Computed values

* TaCoCa₂O₆ (space group P2₁/m, No. 11): r2SCAN+U rigidity modulus 90.1 GPa, Young's modulus E 230 GPa, Poisson's ratio ν 0.28, calculated density 5.95 g/cc, modulus of hydrostatic compression 171 GPa, universal anisotropy index A^U 0.10
* MgMnPt2 (space group P4/mmm): r2SCAN meta-GGA principal EFG component Vzz at the Mg site -0.50 ×10²¹ V/m², quadrupole asymmetry parameter for magnesium 0.00, Mg quadrupolar coupling magnitude 2.38 MHz, highest-frequency Mg NQR line 0.715 MHz, principal EFG component Vzz at the Mn site -2.06 ×10²¹ V/m², quadrupole asymmetry parameter for manganese 0.00
* Zn₂ScCa (space group P4/mmm, No. 123): r2SCAN meta-GGA λ_dip (reflectance) 630 nm, reflectance R(λ_dip) 41 %
* Pa₂Pb₂Se₇ (space group Imm2, No. 44): r2SCAN+rVV10 atomic volume 25.8 A^3/atom
* Zr3ZnGa3 (space group C2/m): r2SCAN meta-GGA number of electrons in occupied 4p states per Ga atom 2.6, Ga 4p-band center vs. EF (occupied states) -2.57 eV
* ZrRuRhPt (space group Pmmm): r2SCAN meta-GGA λ_dip (reflectance) 560 nm, reflectance R(λ_dip) 49 %
* Sn₂Te₃ (space group Pnma, No. 62): r2SCAN+rVV10 atomic volume 33.5 A^3/atom
* PuFr₂O₅ (space group P4/mmm, No. 123): r2SCAN+rVV10 energy offset between the first and second valence bands 0.00 eV
* HfSrSi₂O₇ (space group C2, No. 5): r2SCAN meta-GGA atomic volume 12.8 A^3/atom
* C4HN5 (space group P21/c): r2SCAN+rVV10 H–N nearest-neighbor distance 1.02 Å, C–N nearest-neighbor distance 1.15 Å, smallest nitrogen–nitrogen separation d_min 1.31 Å
* Sc2MgPt4Al (space group P4/mmm): r2SCAN meta-GGA imaginary part of the interband dielectric function at 0.5 eV 60, imaginary part of the interband dielectric function at 0.75 eV 45, imaginary part of the interband dielectric function at 1 eV 29, imaginary part of the interband dielectric function at 1.25 eV 24, imaginary part of the interband dielectric function at 1.5 eV 16, imaginary part of the interband dielectric function at 2 eV 10
* Pu₂ScTl₃Te₆ (space group C2/m, No. 12): r2SCAN+rVV10 maximum integrated spin magnetization within an atomic sphere 4.98 Bohr magnetons